Calculated properties

Task: estimate the optB86b-vdW result for a (001) slab of AuAsTe (space group C2/m, monoclinic) (11.8 Å film).
Answer: vacuum work function 4.83 eV

Task: estimate the revTPSS result for Li3Zn5Ag6 (space group Amm2) (remark: doubtful: it includes the strain energy of another functional's geometry).
Answer: formation enthalpy -0.12 eV/atom

Q: What does HISS give for Sr3Pd2Ge4 (space group C2/m, monoclinic)?
A: The theoretical energy gap is 0.00 eV.

Q: What does BLYP give for a (100) slab of Mn4GaAl5 (space group C2/m, monoclinic) (11.8 Å film)?
A: The N(E) within ~0.2 eV of EF is 0.824 states/eV per atom, the spin polarisation near the Fermi level is -20.47 % and the largest on-site spin moment is 3.340 Bohr magnetons.

Q: What does PBEsol+DMFT give for a (110) slab of BaSr2CrF8 (space group P-1, triclinic) (3.5 Å film)?
A: The largest lasting magnetic moment of any d shell in the paramagnetic regime is 3.928 Bohr magnetons and the maximum instantaneous local moment of a d shell is 3.956 Bohr magnetons.

Q: What does r2SCAN give for a (010) film of Sc7Rh2Se2 (about 14 Å thick (on the ordered crystal's own axes), with Co for the outermost Rh)?
A: The vacuum work function is 3.93 eV.

Q: What does MACE-MPA-0 (machine-learned potential) give for Mg substituting for Cd in CdAs2 (space group I4122) (1 in 8)?
A: The ΔE_sub is -0.58 eV.

Task: estimate the r²SCANh+SOC result for Sc3In2Al3N8 (space group P3m1, trigonal).
Answer: theoretical largest gap near EF 2.405 eV and theoretical highest occupied to lowest unoccupied eigenvalue gap 2.405 eV

Task: estimate the HSE06 result for a neutral Bi interstitial in Sr2BiF2 (space group I4/mmm) (25-atom cell, from the pure elements) (remark: doubtful: it includes the strain energy of another functional's geometry).
Answer: E_f 2.30 eV

Task: estimate the r2SCAN result for substitutional Au on the Co site (Au_Co) in MnCoPtZn (space group F-43m, cubic) (1 in 8).
Answer: unit-cell parameter a 6.005 angstrom, average distance from the impurity site to the 8 nearest atoms 2.669 angstrom and atomic volume change ΔΩ/Ω0 1.875 %

Task: estimate the HSE06 result for a (001) slab of ScW (space group P4/nmm, tetragonal) (7.5 Å film).
Answer: theoretical energy gap 0.00 eV

Q: What does PET-OMat-S (machine-learned potential) give for Ge4Sn4SeSTe6 (space group I4mm, tetragonal)?
A: The formation enthalpy is -0.20 eV/atom.

Q: What does r²SCAN+D3(BJ) give for a neutral missing S atom (v_S) (site 4 of 6) in Ta3WS6Te2 (space group P1, triclinic) (24-atom cell, from the pure elements) (remark: doubtful: it includes the strain energy of another functional's geometry)?
A: The E_f is 3.41 eV.

Task: estimate the MACE-MPA-0 (machine-learned potential) result for LaY2Ni9 (space group R-3m, rhombohedral).
Answer: formation enthalpy -0.37 eV/atom

Q: What does PET-MAD-S 1.6 (machine-learned potential) give for TaWMo2 (space group P4/mmm, tetragonal)?
A: The compression modulus is 198 GPa.

Task: estimate the r2SCAN result for a neutral N-on-B antisite (N_B) in Ga3BN2As2 (space group Cm, monoclinic) (32-atom cell).
Answer: N(E) within ~0.4 eV of EF 0.091 states/eV per atom

Q: What does WC give for a neutral missing Mn atom (v_Mn) in TaNbMoMn (space group F-43m, cubic) (32-atom cell)?
A: The N(E) within ~0.4 eV of EF is 0.762 states/eV per atom.

Q: What does HSE06 give for Mg4Rh2SnGe (space group P-6m2, hexagonal)?
A: The N(E) within ~0.2 eV of EF is 0.281 states/eV per atom.

Q: What does r²SCAN+SOC give for Br substituting for Sn in alpha-Sn (space group Fd-3m) (1 in 32)?
A: The N(E) within ~0.4 eV of EF is 0.146 states/eV per atom.

Task: estimate the PBEsol result for a (100) slab of Fr2HgF2Cl2 (space group I4/mmm, tetragonal) (5.0 Å film).
Answer: ionization potential 5.68 eV

Q: What does r2SCAN give for a neutral missing Sn atom (v_Sn) in TiRh2Sn (space group I4/mmm, tetragonal) (32-atom cell, from the pure elements)?
A: The E_f is 2.37 eV.

Q: What does vdW-DF3-opt1 give for the (010) surface of NbCo2B2 (space group Cmc21) (19.0 Å film)?
A: The vacuum work function is 4.67 eV.

Q: What does r²SCAN+rVV10 give for a neutral Bi vacancy (site 2 of 4) in Bi4Sb2SeTe8 (space group P3m1) (45-atom cell, from the pure elements) (remark: doubtful: it includes the strain energy of another functional's geometry)?
A: The E_f is 2.44 eV.

Q: What does PBEsol give for a (11-20) slab of BaGeOsO6 (space group P312, trigonal) (5.2 Å film)?
A: The CBM depth below vacuum is 3.95 eV.